HSE06@PBE gives Mg substituting for Cd in chalcopyrite CdGeP2 [I-42d] (1 in 8) a calculated widest DOS gap near the Fermi level EF of 1.685 eV and a calculated energy separation between the highest filled and lowest empty states of 1.685 eV. In the lab, CdGeP2 (chalcopyrite, I-42d) shows a band gap of 1.72 eV (300 K, direct, undoped).
HSE06 gives Pb_In in 2H-copper indium oxide (1/8 substitution) a calculated widest DOS gap near the Fermi level EF of 0.654 eV and a calculated energy separation between the highest filled and lowest empty states of 0.000 eV.